First-principles data

| compound | system | theory | remark | Arrhenius E_des for intact molecular desorption at 250 °C [eV] | log10 of the first-order rate constant for molecular desorption in s⁻¹ at 150 °C | log10 of the first-order rate constant for molecular desorption in s⁻¹ at 250 °C | log10 of the first-order rate constant for molecular desorption in s⁻¹ at 350 °C | log10 of the first-order rate constant for molecular desorption in s⁻¹ at 450 °C |
|---|---|---|---|---|---|---|---|---|
| amorphous SiO₂ surface bearing 4.1 OH groups per nm² | methoxo(methyl)bis(methylcyclopentadienyl)hafnium adsorbed, 1.45 nm² cell | transition-state theory on optB88-vdW//r²SCAN+rVV10 | not checked against measurements; one patch of a glass that a learned potential made; the reference surface relaxed to a lower form; the slab has a lower form | 1.75 | -0.9 | 3.1 | 5.8 | 7.7 |